Calculated properties

adsorbed SOCl₂ on the distorted bare c-TaN(100) surface, coverage 0.65 per nm², reacted: split into SO (on Ta) and 2 × Cl (on Ta), 2 S-Cl bonds opened
functional: rev-vdW-DF2
remark: distant slab atoms move, so it may depend on the cell's size; the thin slab distorts; the surface is metastable, as it has a lower form
shortest O_ads–Ta_surf bond distance: 1.97 Å

O₂ adsorbed on the clean Ta(110) surface, coverage 0.81 per nm², reacted: split into 2 × O (on Ta), 1 O-O bond opened
functional: RPBE
shortest O_ads–Ta_surf bond distance: 2.05 Å